DFT results

At the r²SCAN+rVV10//rev-vdW-DF2 level, H transfer from adsorbed SiH₂Br to the Mo/Si-terminated tetragonal MoSi₂(110) surface to give SiHBr* and H* (remark: not checked against measurements) shows a ΔE_r (each adsorbed species calculated separately) of -0.09 eV.
According to HSE06 ΔSCF on r²SCAN geometries, a Zn atom (neighbours O at 1.94, 2.08 and 2.10 Å; H at 1.60 Å; nearest metal In at 2.88 Å; 1.6 Å from the defect) at interstitial H (charge -1; as H on metal; nearest metals Zn at 1.6 Å, In at 2.0 Å, Zn at 2.5 Å, Zn at 2.5 Å and Ga at 3.0 Å) in glassy InGaZnO₄ (remark: not checked against measurements; a learned potential made the glass; usually not the lowest form at this charge; without the cell's charged background, about 0.2 eV higher per unit of positive charge) has a Zn 2p core-level shift (CLS) from the mean Zn binding energy in the pristine film of 0.23 eV.